[r2SCAN-D4//ωB97X-D3(BJ)] gas-phase ion-pair formation e⁻ + La(OH)(OEt)2 → La(OEt)2⁺ + OH⁻ + e⁻ (remark: not checked against measurements): thermochemical reaction threshold ΔE(0 K) = 8.09 eV
[optB88-vdW//rev-vdW-DF2] dissociation of adsorbed SiBrI2 into SiI2* and Br* on Si-terminated Mo5Si3(110) (remark: not checked against measurements): ΔEr (each adsorbed species calculated separately) = -0.87 eV
[r2SCAN on HSE06 geometries] cubic yttrium(III) oxide [Ia-3], Fe atom occupying an Y lattice site (Fe_Y), charge -2, spin 3/2, on the Y site with 6 O at a mean 2.28 Å, about C1 symmetry, nucleus: O with 1 Fe at 2.14 Å and 3 Y at 2.22 to 2.28 Å, 2.14 Å from the atom with the most spin: CQ(¹⁷O) = -1.69 MHz, net unpaired spin inside the atomic Voronoi polyhedron = 0.024 electrons
[RPBE//r2SCAN+rVV10] (110) face of In0.5Ga0.5As with no preadsorbed species, etch step *Ga + *AsH2 + HF(g) → *Ga-F + AsH3(g) (HF turning AsH2 into AsH3, with its F going to Ga; once the site has reacted with 2 HF), 1.46 nm² cell (remark: not checked against measurements; a better way to the gas may need less; a higher saddle may lie on the way; the alloy is an ordered stand-in; the saddle covers only a later part of the step): overall reaction barrier, taken as the greatest climb from any state to a later one on the energy profile including desorption = 0.67 eV
[LAK ΔSCF on r2SCAN geometries] amorphous InZnO_x (In/Zn = 5/1), O atom (neighbours Zn at 1.86 Å (which has 4 O), Zn at 2.01 Å (5 O), In at 2.12 Å (5 O), In at 2.27 Å (5 O); 2.72 Å from the defect) at an O vacancy (charge 0; the missing O was bonded to 2 In and 2 Zn; nearest metals In at 1.6 Å, Zn at 1.9 Å, In at 2.2 Å, Zn at 2.7 Å and In at 3.8 Å) (remark: not checked against measurements; a learned potential made the glass; it may ionize in a larger cell): O 1s XPS binding energy shift vs. the mean over O atoms in the defect-free film = 0.35 eV
[r2SCAN+rVV10] one Cr atom on suspended single-layer 1T-SnS2 with a closest-spaced pair of V_S, one per face (remark: this method missed its lab check; a lower state that displaces an atom of the sheet isn't counted): adsorption energy at the most stable site, relative to the isolated atom (positive = bound) = 3.61 eV, energy relative to bulk Cr at its deepest site = 0.14 eV, energy of the most strongly bound site measured from the adatom state on the pristine sheet = -0.41 eV
[LAK on r2SCAN geometries] amorphous GaZnO_x (Ga/Zn = 2/1), O atom (bonded to 2 Ga and 1 Zn; 2.69 Å from the defect) at an O vacancy holding one H (charge +1; as H on metal; the missing O was bonded to 3 Ga; nearest metals Ga at 1.6 Å, Ga at 2.2 Å, Ga at 2.7 Å, Zn at 3.2 Å and Ga at 3.5 Å) (remark: such values missed their lab check; a learned potential made the glass): ¹⁷O quadrupole coupling C_Q (eQV_zz/h) = 3.76 MHz
[PW6B95-D3(BJ)//ωB97X-D3(BJ)] gas-phase abstraction Rh(EtCp)(chd) + CH3 → Rh(cyclo[C(CHCH3)CHCHCHCH])(chd) + CH4, chd: 1,3-cyclohexadiene (remark: the same calculation in ωB97M-V missed its lab check on transition metals' reaction enthalpies): enthalpy of reaction at 298 K = -77.4 kJ/mol
[harmonic transition-state theory on rev-vdW-DF2] dissociation step *Ru(CH2CHCHCH2)(CO)3 → *Ru(CH2CHCHCH2)(CO)2 + *CO on the (0001) facet of Ru (remark: this method missed its lab check on barriers; a ligand is bound by another atom than usual): 200 °C forward rate constant, log10(k/s⁻¹) = 6.7, 300 °C forward rate constant, log10(k/s⁻¹) = 8.0, 400 °C forward rate constant, log10(k/s⁻¹) = 8.9
[optB86b-vdW on r2SCAN geometries] NiSi (nickel monosilicide) [Pnma], vanadium atom occupying a Ni lattice site (remark: not checked against measurements): heat of solution of vanadium (references: bulk V and bulk Ni) = 1.19 eV
[r²SCAN] Ge at the Σ3 (111)[1-10] symmetric tilt grain boundary in fcc Rh, one solute atom per 0.75 nm² (remark: this method missed its lab check): impurity segregation energy from substitutional solution in bulk rhodium, energetically most favourable site (negative if bound) = -0.06 eV
[r2SCAN on HSE06 geometries] HfO2 (hafnium dioxide) [Pca2_1], Y-vacancy pair (Y_Hf–Va_O), charge 0, spin 1/2, on the O site with 3 Hf at a mean 2.10 Å, about C1 symmetry, nucleus: Y with 7 O at 2.21 to 3.01 Å, part of the defect, 3.79 Å from the atom with the most spin (remark: hardly checked against measurements for such a metal; the electron may be partly the host's own; the isotropic part lacks core polarization): A_iso(⁸⁹Y) = -78.6 MHz, ⁸⁹Y dipolar hyperfine coupling constant T (A∥ = A_iso + 2T) = -7.08 MHz
[DD-PBE0 on HSE06 geometries] α-quartz silicon dioxide [P3_221], Zr-Na pair (Zr_Si–Na_i), charge 0, spin 1/2, about C1 symmetry, nucleus: Zr with 4 O at 1.97 to 2.06 Å, part of the defect and with the most spin (remark: hardly checked against measurements for such a metal; this charge is never the stable one; the orbital term is left out, and may be large; the isotropic part lacks core polarization): anisotropic component (A∥ − A_iso)/2 of the ⁹¹Zr hyperfine tensor = 13.3 MHz
[CCSD(T)//ωB97X-D3(BJ)] gas-phase dissociation YCl3(NHMe2) → YCl2(NHMe2) + Cl (remark: not checked against measurements): BDE(0 K) = 5.74 eV
[HSE06 on r2SCAN geometries] amorphous oxide with a metal composition of In:Ga:Zn = 1:1:2, O atom (bonded to 1 In, 1 Ga and 1 Zn; 3.08 Å from the defect) at interstitial H (charge -1; as a hydroxyl; nearest metals Zn at 2.4 Å, Zn at 2.4 Å, Zn at 2.5 Å, Zn at 2.8 Å and In at 2.9 Å) (remark: such values missed their lab check; a learned potential made the glass; it may ionize in a larger cell; metals trap two of the electrons, and in HSE06 such forms are almost never as stable as charge +1; includes a lasting rearrangement of the glass): ¹⁷O quadrupole coupling C_Q (eQV_zz/h) = 5.25 MHz
[HSE06 on r2SCAN geometries] amorphous oxide with a metal composition of In:Ga:Zn = 1:3:2, Ga atom (bonded to 5 O; 2.36 Å from the defect) at an O vacancy holding one H (charge +1; as H on metal; the missing O was bonded to 1 Ga and 3 Zn; nearest metals Zn at 1.9 Å, Zn at 1.9 Å, Ga at 2.4 Å, Zn at 3.0 Å and Ga at 3.4 Å) (remark: such values missed their lab check; a learned potential made the glass): ⁷¹Ga QCC (C_Q) = 28.6 MHz